Simulation summary

Task: estimate the DFT-r2SCAN result for Ti$_{5}$SnSi$_{2}$ (No. 140).
Answer: volume 16.6 Å³ per atom

Q: What does r2SCAN+rVV10 give for YOI (No. 166)?
A: The calculated band gap is 2.48 eV.

Q: What does r2SCAN+D3(BJ) give for Sn$_{3}$S$_{5}$Te (No. 157)?
A: The bulk modulus is 32 GPa.

Q: What does DFT-r2SCAN give for CuAgRb2Te2 (P-6m2) (remark: without LO-TO splitting)?
A: The highest zone-center phonon is 164 cm⁻¹.

Q: What does DFT-HSE06 give for CdZn$_{3}$SnO$_{6}$ (No. 160) (+4.5% shear strain between [1-100] and [0001])?
A: The calculated band gap is 1.30 eV.

Task: estimate the AM05 result for InAl$_{2}$N$_{2}$As (No. 156) (remark: doubtful: it includes the strain energy of another functional's geometry).
Answer: formation energy -0.36 eV per atom

Q: What does DFT-HSE06 give for CdAuF5 (P-1) (-2.25% biaxial strain in the (001) plane)?
A: The calculated smallest direct gap is 4.571 eV and the hole mass (harmonic mean over directions) is 1.970 m_e.

Q: What does DFT-PBEsol give for Ti$_{5}$NbRu$_{6}$ (No. 71)?
A: The lowest optical phonon at the zone centre (negative if imaginary) is 144.9 cm⁻¹.

Task: estimate the G0W0+BSE result for C$_{9}$H$_{5}$N (No. 2).
Answer: binding energy of the lowest direct exciton 1.784 eV, energy of the lowest bright exciton 3.866 eV and refractive index at 589 nm with excitons 1.901

Task: estimate the DFT-HSE06 result for Li$_{3}$MgIr$_{4}$Zn$_{4}$ (No. 8) (remark: doubtful: it includes the strain energy of another functional's geometry).
Answer: formation energy -0.22 eV per atom

Task: estimate the r2SCAN+D3(BJ) result for ZnGa$_{2}$S$_{4}$ (No. 164) (at 4 GPa).
Answer: volume 18.7 Å³ per atom

Task: estimate the optB88-vdW result for Mn$_{3}$Fe$_{3}$Co$_{2}$Ni$_{2}$ (No. 99) (-2.25% biaxial strain in the (001) plane) (remark: doubtful).
Answer: magnetic moment 0.64 μB per atom

Task: estimate the rVV10 result for Ge2H6O2Se (Cmcm) (on the lattice of Ge2H6O2S).
Answer: electron effective mass 0.50 electron masses

Q: What does DFT-PBEsol give for Na$_{3}$Sc$_{3}$Ga$_{2}$N$_{6}$ (No. 174) (+1.6% biaxial strain in the (0001) plane, other dimensions held)?
A: The energy relative to the unstrained cell is 3.629 meV/atom and the mean in-plane stress, positive in tension is 2.779 GPa.

Q: What does SOGGA give for Sn$_{6}$S$_{2}$PoTe$_{3}$ (No. 12)?
A: The volume is 28.3 Å³ per atom.

Task: estimate the DFT-r2SCAN result for BC2V6 (R-3).
Answer: volume 11.0 Å³ per atom

Q: What does DFT-r2SCAN give for a two-dimensional crystal of MoTe$_{2}$ (+3.2% biaxial strain in its plane)?
A: The energy relative to the unstrained cell is 26.16 meV/atom and the mean in-plane stress, positive in tension is 3.395 N/m.

Task: estimate the DFT-PBEsol result for BaGe$_{7}$P$_{12}$ (No. 148) (-1% biaxial strain in the (0001) plane).
Answer: energy relative to the unstrained cell 1.716 meV/atom and mean in-plane stress, positive in tension -1.244 GPa

Task: estimate the r2SCAN+rVV10 result for Pd$_{12}$In$_{3}$Sn (No. 123) (on the lattice of Ag12In3Sn).
Answer: density of states within about 0.4 eV of the Fermi level 0.776 states/eV per atom

Q: What does DFT (LDA) give for Fe$_{4}$Cd$_{3}$Ge (No. 123) (on the lattice of Fe4Al3Ge)?
A: The density of states within about 0.2 eV of the Fermi level is 0.872 states/eV per atom, the spin polarisation near the Fermi level is -54.99 % and the largest spin moment on one atom is 1.645 μB.

Q: What does DFT-PBEsol give for LiAlTi2O6 (Pmm2)?
A: The volume is 13.1 Å³ per atom.

Q: What does optB88-vdW give for Cd$_{3}$SbI$_{3}$ (No. 6)?
A: The calculated smallest direct gap is 0.742 eV.

Task: estimate the r2SCAN+D3(BJ)+SOC result for Sr3C (Cmme) (at 0.5 GPa).
Answer: calculated band gap 0.00 eV

Q: What does DFT (LDA) give for CuAu-ordered CuGaS$_{2}$ (No. 115)?
A: The lowest optical phonon at the zone centre (negative if imaginary) is 90.57 cm⁻¹.